DFT results

Mg2Zn3O5 [Imm2], (010) in-plane biaxial strain of +2.4% by DFT (PBEsol) => lattice constant a 3.310 Å, lattice constant b 15.76 Å, lattice constant c 4.668 Å, density 4.430 g/cm³, mean distance to the nearest neighbour 1.985 Å, shortest distance from Zn to its first shell of neighbours 1.979 Å
MoReSe4 [P-6m2], at 6 GPa by PBE+D3(BJ) => lattice constant a 3.179 Å, lattice constant c 12.18 Å, density 9.322 g/cm³, mean distance to the nearest neighbour 2.507 Å, shortest distance from Re to its first shell of neighbours 2.513 Å, longest distance from Re to its first shell of neighbours 2.513 Å